{"formula": "triclinic Rh3Ga5", "sg": "P-1, no. 2", "case": "Ge_Ga (site 3 of 5), 1/20 substitution", "xc": "HSE", "substitution energy [eV]": 0.50}
{"formula": "tetragonal Pd5InGe", "sg": "P4/mmm, no. 123", "case": "Zn_Pd (12-fold site), 1/20 substitution", "xc": "GGA-PBEsol", "substitution energy [eV]": -0.24}
{"formula": "orthorhombic ordered W1.5Mo1.5Al", "sg": "Pmm2, no. 25", "case": "Hf_W (site 1 of 2), 1/12 substitution", "xc": "GGA-PBEsol", "substitution energy [eV]": -0.10}
{"formula": "monoclinic Ti4Mo2Si5", "sg": "C2/c, no. 15", "case": "Ga_Si (next to 4 Mo, 2 Si and 4 Ti), 1/20 substitution", "xc": "r²SCAN", "substitution energy [eV]": 0.64}
{"formula": "tetragonal ordered Mg0.4Zn0.6S0.8Se0.2", "sg": "I-4m2, no. 119", "case": "P_S (next to 4 Zn), 1/12 substitution", "xc": "GGA-PBEsol", "substitution energy [eV]": 2.56}
{"formula": "tetragonal SrRuCoAs2", "sg": "I-4m2, no. 119", "case": "Ba_Sr, 1/5 substitution", "xc": "MACE-MPA-0 (machine-learned potential)", "substitution energy [eV]": 0.17}
{"formula": "rhombohedral Y8Bi3SbTe4", "sg": "R-3m, no. 166", "case": "Se_Te (site 1 of 2), 1/8 substitution", "xc": "GGA-PBEsol", "substitution energy [eV]": -0.58}
{"formula": "cubic Pd3In", "sg": "Pm-3m, no. 221", "case": "Bi_In, 1/8 substitution", "xc": "rev-vdW-DF2", "remark": "doubtful: it includes the strain energy of another functional's geometry", "substitution energy [eV]": 1.06}